Computed values

According to PET-OMat-S (machine-learned potential), ScRhPdCu (Pmmm, No. 47) has a modulus of rigidity (Hill average) of 54.34 GPa, a VRH-averaged elastic modulus E of 144.8 GPa, a Poisson's ratio (Voigt–Reuss–Hill average) of 0.332, an aggregate compressional wave velocity VP of 4.957 km s⁻¹, a polycrystalline transverse sound velocity of 2.486 km s⁻¹ and a Debye temperature (elastic) of 336.6 K.

At the PET-OMat-S (machine-learned potential) level, Mg2In (Immm) shows a modulus of rigidity (Hill average) of 15.51 GPa, a VRH-averaged elastic modulus E of 41.12 GPa, a Poisson's ratio (Voigt–Reuss–Hill average) of 0.326, an aggregate compressional wave velocity VP of 3.919 km s⁻¹, a polycrystalline transverse sound velocity of 1.992 km s⁻¹ and a Debye temperature (elastic) of 233.2 K.

According to PET-OMAD-S (machine-learned potential), TiAg5 (P-62m) has a modulus of rigidity (Hill average) of 43.95 GPa, a VRH-averaged elastic modulus E of 117.7 GPa, an elastic tensor component C11 of 191.5 GPa, an elastic tensor component C12 of 102.2 GPa, an elastic tensor component C13 of 76.10 GPa and an elastic tensor component C33 of 207.2 GPa.

At the PET-MAD-S 1.6+D3(BJ) (machine-learned potential) level, CdMg6S7 (R3m) shows a modulus of rigidity (Hill average) of 19.55 GPa, a VRH-averaged elastic modulus E of 52.91 GPa, an elastic tensor component C11 of 92.88 GPa, an elastic tensor component C12 of 46.30 GPa, an elastic tensor component C13 of 40.33 GPa and an elastic tensor component C33 of 100.5 GPa.

According to MACE-MPA-0 (machine-learned potential), ScMnCuPt (F-43m, No. 216) has a modulus of rigidity (Hill average) of 30.43 GPa, a VRH-averaged elastic modulus E of 83.67 GPa, an elastic tensor component C11 of 123.5 GPa, an elastic tensor component C12 of 105.3 GPa, an elastic tensor component C44 of 64.25 GPa and a Poisson's ratio (Voigt–Reuss–Hill average) of 0.375.

According to DFT (PBEsol), CsK2Co3Se6 (C2/m, No. 12) has a modulus of rigidity (Hill average) of 33.30 GPa, a VRH-averaged elastic modulus E of 84.11 GPa, a maximum zone-centre vibrational frequency of the computational cell of 276.1 cm-1, a KCoSe2–CsCoSe2 mixing energy (R-3m endmembers as reference) of 7.709 meV atom⁻¹, a Poisson's ratio (Voigt–Reuss–Hill average) of 0.263 and an aggregate compressional wave velocity VP of 4.305 km s⁻¹.

At the PET-OMat-S (machine-learned potential) level, AgTi4SnC2 (P-6m2, No. 187) shows a modulus of rigidity (Hill average) of 65.25 GPa, a VRH-averaged elastic modulus E of 166.9 GPa, an elastic tensor component C11 of 244.4 GPa, an elastic tensor component C12 of 77.84 GPa, an elastic tensor component C13 of 70.00 GPa and an elastic tensor component C33 of 212.3 GPa.

At the PET-OMat-S (machine-learned potential) level, MgSc4C2S (P-6m2, No. 187) shows a modulus of rigidity (Hill average) of 37.60 GPa, a VRH-averaged elastic modulus E of 96.17 GPa, an elastic tensor component C11 of 172.1 GPa, an elastic tensor component C12 of 46.79 GPa, an elastic tensor component C13 of 23.51 GPa and an elastic tensor component C33 of 131.0 GPa.

At the HSE06+D3(BJ) level, Au4S4I3Br (P1, No. 1) shows a modulus of rigidity (Hill average) of 16.61 GPa, a VRH-averaged elastic modulus E of 41.77 GPa, a maximum zone-centre vibrational frequency of the computational cell of 458.3 cm-1, an AuSBr–AuSI mixing energy (P-1 endmembers as reference) of 0.691 meV atom⁻¹, a Poisson's ratio (Voigt–Reuss–Hill average) of 0.257 and an aggregate compressional wave velocity VP of 2.632 km s⁻¹.

According to PET-MAD-S 1.6 (machine-learned potential), TiTaRe2Mo4 (R-3m, No. 166) has a modulus of rigidity (Hill average) of 88.11 GPa, a VRH-averaged elastic modulus E of 229.9 GPa, an elastic tensor component C11 of 311.9 GPa, an elastic tensor component C12 of 136.4 GPa, an elastic tensor component C13 of 141.4 GPa and an elastic tensor component C33 of 306.4 GPa.

According to MACE-MPA-0 (machine-learned potential), TiMn3Au8 (Immm, No. 71) has a modulus of rigidity (Hill average) of 48.31 GPa, a VRH-averaged elastic modulus E of 129.6 GPa, a maximum zone-centre vibrational frequency of the computational cell of 209.4 cm-1, a MnAu2–TiAu2 mixing energy (I4/mmm endmembers as reference) of 0.370 meV atom⁻¹, a Poisson's ratio (Voigt–Reuss–Hill average) of 0.341 and an aggregate compressional wave velocity VP of 3.735 km s⁻¹.

At the DFT-LDA level, Cd2Hg2SeTe3 (P3m1, No. 156) shows a modulus of rigidity (Hill average) of 14.16 GPa, a VRH-averaged elastic modulus E of 38.64 GPa, an elastic tensor component C11 of 66.99 GPa, an elastic tensor component C12 of 40.42 GPa, an elastic tensor component C13 of 32.80 GPa and an elastic tensor component C33 of 80.01 GPa.

At the rigid-ion Morse (force field) level, Ba2Sn3O8 (C2/m, No. 12) shows a modulus of rigidity (Hill average) of 33.96 GPa, a VRH-averaged elastic modulus E of 90.43 GPa, a Poisson's ratio (Voigt–Reuss–Hill average) of 0.331, an aggregate compressional wave velocity VP of 4.766 km s⁻¹, a polycrystalline transverse sound velocity of 2.394 km s⁻¹ and a Debye temperature (elastic) of 314.9 K.

At the rev-vdW-DF2 level, HfMoSe3Te (P3m1, No. 156) shows a modulus of rigidity (Hill average) of 21.89 GPa, a VRH-averaged elastic modulus E of 55.88 GPa, an elastic tensor component C11 of 128.9 GPa, an elastic tensor component C12 of 44.94 GPa, an elastic tensor component C13 of 11.05 GPa and an elastic tensor component C33 of 45.58 GPa.

According to PET-MAD-S 1.6+D3(BJ) (machine-learned potential), Sr2SeF2 (I4/mmm, No. 139) has a modulus of rigidity (Hill average) of 31.57 GPa, a VRH-averaged elastic modulus E of 79.38 GPa, an elastic tensor component C11 of 128.8 GPa, an elastic tensor component C12 of 6.67 GPa, an elastic tensor component C13 of 26.69 GPa and an elastic tensor component C33 of 113.0 GPa.

At the PET-MAD-S 1.6 (machine-learned potential) level, CsRb2SbF6 (R3, No. 146) shows a modulus of rigidity (Hill average) of 6.06 GPa, a VRH-averaged elastic modulus E of 16.78 GPa, an elastic tensor component C11 of 41.56 GPa, an elastic tensor component C12 of 27.32 GPa, an elastic tensor component C13 of 14.19 GPa and an elastic tensor component C33 of 31.00 GPa.

According to PET-MAD-S 1.6 (machine-learned potential), FrScS2 (P63/mmc) has a modulus of rigidity (Hill average) of 25.27 GPa, a VRH-averaged elastic modulus E of 65.45 GPa, an elastic tensor component C11 of 90.25 GPa, an elastic tensor component C12 of 37.54 GPa, an elastic tensor component C13 of 25.98 GPa and an elastic tensor component C33 of 121.1 GPa.

At the EAM (force field) level, PtAg2Cu3 (P2/m, No. 10) shows a modulus of rigidity (Hill average) of 37.39 GPa, a VRH-averaged elastic modulus E of 101.6 GPa, a Poisson's ratio (Voigt–Reuss–Hill average) of 0.358, an aggregate compressional wave velocity VP of 3.773 km s⁻¹, a polycrystalline transverse sound velocity of 1.772 km s⁻¹ and a Debye temperature (elastic) of 246.5 K.

According to DFT (PBEsol), Cd2HgZnTe3S (Pmm2, No. 25) has a modulus of rigidity (Hill average) of 16.46 GPa, a VRH-averaged elastic modulus E of 44.12 GPa, a maximum zone-centre vibrational frequency of the computational cell of 254.1 cm-1, a Poisson's ratio (Voigt–Reuss–Hill average) of 0.341, an aggregate compressional wave velocity VP of 3.290 km s⁻¹ and a polycrystalline transverse sound velocity of 1.618 km s⁻¹.

According to DFT (PBEsol), Ni2SnO4 (Fd-3m) (remark: not the ground state) has a modulus of rigidity (Hill average) of 47.59 GPa, a VRH-averaged elastic modulus E of 131.5 GPa, an elastic tensor component C11 of 226.4 GPa, an elastic tensor component C12 of 164.6 GPa, an elastic tensor component C44 of 63.52 GPa and a maximum zone-centre vibrational frequency of the computational cell of 601.3 cm-1.

According to PET-OMAD-S (machine-learned potential), Nb6IrRh (Pm-3, No. 200) has a modulus of rigidity (Hill average) of 78.82 GPa, a VRH-averaged elastic modulus E of 208.3 GPa, a maximum zone-centre vibrational frequency of the computational cell of 267.9 cm-1, a Nb3Rh–Nb3Ir mixing energy (Pm-3n endmembers as reference) of -0.257 meV atom⁻¹, a Poisson's ratio (Voigt–Reuss–Hill average) of 0.321 and an aggregate compressional wave velocity VP of 5.316 km s⁻¹.

According to PET-OMat-S (machine-learned potential), Li2CuRh3S6 (R-3, No. 148) has a modulus of rigidity (Hill average) of 25.95 GPa, a VRH-averaged elastic modulus E of 70.74 GPa, a maximum zone-centre vibrational frequency of the computational cell of 356.3 cm-1, a Poisson's ratio (Voigt–Reuss–Hill average) of 0.363, an aggregate compressional wave velocity VP of 4.851 km s⁻¹ and a polycrystalline transverse sound velocity of 2.250 km s⁻¹.

At the PET-OMAD-S (machine-learned potential) level, MoTa2W3 (Cmm2, No. 35) shows a modulus of rigidity (Hill average) of 82.00 GPa, a VRH-averaged elastic modulus E of 221.1 GPa, a Poisson's ratio (Voigt–Reuss–Hill average) of 0.348, an aggregate compressional wave velocity VP of 4.525 km s⁻¹, a polycrystalline transverse sound velocity of 2.183 km s⁻¹ and a Debye temperature (elastic) of 288.5 K.

According to SevenNet-l3i5+D3(BJ) (machine-learned potential), Mg5SSe4 (R3m, No. 160) has a modulus of rigidity (Hill average) of 15.33 GPa, a VRH-averaged elastic modulus E of 41.69 GPa, an elastic tensor component C11 of 74.69 GPa, an elastic tensor component C12 of 39.37 GPa, an elastic tensor component C13 of 33.96 GPa and an elastic tensor component C33 of 82.21 GPa.